DFT results

With r2SCAN+rVV10, we obtain for a Fm-3m LiCl(100)/I4/mmm Na4OI2(001) junction a work of separation of 0.170 J/m², a shortest distance across of 3.23 Å and an interface dipole of -0.185 eV.
With r2SCAN with HSE06 band edges, we obtain for the In2AsP(110)/MoSi2 interface (remark: this method failed a lab check: a barrier's change between two contacts on one III–V crystal; this method failed a lab check: a barrier's change between two nitrides or other such compounds on Si or Ge) an electron barrier of -0.206 eV and a hole barrier of 0.957 eV.
With HSE06 + spin-orbit coupling, we obtain for the CdSe/MgSeTe (37.5% Te) interface on GaSb(110) an electron barrier from the first layer into the second of 1.32 eV, a hole barrier from the first layer into the second of 0.136 eV, a calculated first layer's gap of 1.39 eV and a calculated second layer's gap of 2.84 eV.
Calculations on Fm-3m CaSe(100) on Pm-3m Mg3NF3(100) with r2SCAN+rVV10 with HSE06 band edges yield a valence offset (film less substrate) of 1.27 eV and a conduction offset (film less substrate) of -1.36 eV.
Calculations on a P6_3/mmc Co(10-10)/Cmcm ScSi(010) junction with r2SCAN+rVV10 yield a work of separation of 3.60 J/m², a shortest distance across of 2.29 Å and a contact potential of 2.17 eV.
Calculations on Pm-3m FeRh(110) on F-43m CuI(110) with r2SCAN+rVV10 (remark: this method failed a lab check: work of separation) yield a work of separation of 1.22 J/m².
Calculations on Pnma LaCrO3(001) on R-3c LaAlO3(10-14) with r2SCAN+rVV10 with HSE06 band edges yield a valence offset (film less substrate) of 0.865 eV and a conduction offset (film less substrate) of 0.0283 eV.
Calculations on a Pm-3m TmMg(110) contact on Pmc2_1 AlGaN2(100) [wurtzite (11-20)], fit 3 with r2SCAN+rVV10 with HSE06 band edges (remark: this method failed a lab check: a barrier's change between two metals on one substrate; 4f levels left out) yield an electron barrier of 1.78 eV and a hole barrier of 2.61 eV.
With r²SCAN, we obtain for the Ge(111)/NiSi interface an interface energy of 0.978 J/m².
With r2SCAN+rVV10, we obtain for an I4_1/amd TiO2(101)/R-3c Ba3W2O9(01-12) junction a work of separation of 0.624 J/m², a shortest distance across of 2.00 Å and an interface dipole of 1.08 eV.
With r2SCAN+rVV10, we obtain for Ta4CN (P312) a density of 15.46 g/cm³, an energy above competing phases of 16 meV/atom, a cohesive energy of 8.54 eV/atom and a states at Fermi level of 0.30 per eV per atom.
With r²SCAN, we obtain for amorphous SiO2/HfO2 with a mixed-oxide dipole layer (75% Al, 25% W) (remark: a learned potential made the glass) a threshold shift of 0.065 V, an added thickness of 2.55 Å and an energy per cation from its crystalline oxide of 0.353 eV.
Calculations on LaYO3 in contact with 4H-SiC with r²SCAN (remark: a learned potential made the glass) yield an insulator density of 5.47 g/cm³ and an insulator's optical permittivity of 3.93.
With r2SCAN+rVV10, we obtain for a P4_2/mnm GeO2(100)/P4_2/mnm MgH2(100) junction a work of separation of 2.53 J/m², a shortest distance across of 1.69 Å and an interface dipole of 1.92 eV.
With r2SCAN+rVV10, we obtain for Ni(001) on top of Ti-terminated 211 MAX-type Ti2SC(0001) a work of separation of 4.92 J/m², a work of adhesion (at most twice the metal's surface energy) of 4.92 J/m², a contact angle of 46.5 degrees and a spacing of 2.09 Å.
Calculations on a Pbcn Mo2C(101)/F-43m AlSb(110) junction with r2SCAN+rVV10 yield a shortest distance across of 1.98 Å and an interface dipole of -0.494 eV.
Calculations on the InGaAs2(110)/NiGe interface with r²SCAN yield an interface energy of 0.994 J/m².
With r²SCAN, we obtain for ThCr2Si2-type LaCo2Si2 a shear modulus of 75 GPa and a Young's modulus of 184 GPa.
Calculations on Mg on amorphous HfSiO4 with r²SCAN (remark: a learned potential made the glass; this method failed a lab check: effective work function on HfO₂) yield an effective work function of 3.62 eV.
With r²SCAN, we obtain for BiGaGe10O24 (Cmm2) a calculated band gap of 0.89 eV.
Calculations on a P6_3/mmc RhTe(10-10)/F-43m BeS(110) junction with r2SCAN+rVV10 yield a shortest distance across of 3.28 Å and an interface dipole of 0.0475 eV.
Calculations on a P-3m1 Ti2O(0001)/F-43m AlSb(111)A junction, fit 2 with r2SCAN+rVV10 (remark: this method failed a lab check: work of separation) yield a work of separation of 2.65 J/m².
Calculations on P-3m1 MgCl2(0001) on Fm-3m Cs2PtCl6(111) with r2SCAN+rVV10 with HSE06 band edges yield a valence offset (film less substrate) of -1.58 eV and a conduction offset (film less substrate) of 2.27 eV.
Calculations on an I-42d SiO2(001)/I4/mcm Ba3SiO5(001) junction, fit 3 with r2SCAN+rVV10 yield a work of separation of 1.65 J/m², a shortest distance across of 1.58 Å and an interface dipole of 2.85 eV.